Simulation summary

Calculations on the etch step (*Ge)GeH3 → *GeH + GeH2(g) (GeH2 leaving; once the site has reacted with 2 H2) on Si0.5Ge0.5(100)-(2×1), with one H on each dimer atom (1.22 nm² cell) with RPBE//r2SCAN+rVV10 (remark: r2SCAN+rVV10 missed its lab check on barriers; a lower path may exist; one random arrangement of the alloy; the products lie above the transition state; the saddle covers only part of the step) yield an activation energy barrier of 1.28 eV and a max(E_later − E_earlier) over all pairs of states on the reaction pathway, desorption included of 1.39 eV.